ωB97M-V//ωB97X-D3(BJ) run on the product complex of the gas-phase ligand exchange Co(Me-amd)2 + SiH2Cl2 → Co(Me-amd)Cl + SiH2ClN(C(CH3)(NCH3))(CH3), quartet; Me-amd: N,N'-dimethylacetamidinate (remark: not checked against measurements) finished: 298 K enthalpy referenced to the isolated reactants = -103.7 kJ mol⁻¹
ωB97M-V//ωB97X-D3(BJ) run on the product complex of the gas-phase ligand exchange Cu(dmap)2 + SiH(CH3)3 → CuH(dmap) + Si(CH3)3(OCH(CH2N(CH3)2)(CH3)), doublet; dmap: 1-dimethylamino-2-propoxide (remark: not checked against measurements) finished: 298 K enthalpy referenced to the isolated reactants = -58.6 kJ mol⁻¹
PW6B95-D3(BJ)//ωB97X-D3(BJ) run on encounter complex for gas-phase conversion of Sn(CH3)2Cl2 and Al(CH3)3 into Sn(CH3)3Cl and Al(CH3)2Cl by ligand exchange, total electron spin 0 (remark: not checked against measurements) finished: 298 K enthalpy referenced to the isolated reactants = -47.3 kJ mol⁻¹
PW6B95-D3(BJ)//ωB97X-D3(BJ) run on pre-reactive complex in the gas-phase reaction of MoCl5 with CH3C(O)OH forming Mo(CH3C(O)O)Cl4 and HCl, 2S+1 = 2 (remark: not checked against measurements) finished: 298 K enthalpy referenced to the isolated reactants = -76.9 kJ mol⁻¹
r2SCAN-D4//ωB97X-D3(BJ) run on product complex (PC) for Mo(OH)F5 + H2O → Mo(OH)2F4 + HF (protolysis, gas phase), total electron spin 0 (remark: not checked against measurements) finished: 298 K enthalpy referenced to the isolated reactants = -29.9 kJ mol⁻¹
r2SCAN-D4//ωB97X-D3(BJ) run on reactant adduct of the vapor-phase abstraction step Ga(C2H5)3 + F → Ga(C2H4)(C2H5)2 + HF, 2S+1 = 2 (remark: not checked against measurements) finished: 298 K enthalpy referenced to the isolated reactants = -336.6 kJ mol⁻¹
ωB97M-V//ωB97X-D3(BJ) run on product complex (PC) for Ni(CH2CHCH2)2 + CH3SH → Ni(CH2CHCH2)(CH3S) + CH3CHCH2 (protolysis, gas phase), total electron spin 0 (remark: not checked against measurements) finished: 298 K enthalpy referenced to the isolated reactants = -66.9 kJ mol⁻¹
ωB97M-V//ωB97X-D3(BJ) run on product complex for the gas-phase ligand-exchange reaction HfH2(CH3O)2 + SiH4 → HfH3(CH3O) + SiH3OCH3, total electron spin 0 (remark: not checked against measurements) finished: 298 K enthalpy referenced to the isolated reactants = 35.1 kJ mol⁻¹